Computed values

* TiAl(101) on SnO2(110): r²SCAN+rVV10 with HSE06 band edges E_c − E_F at the interface -0.55 eV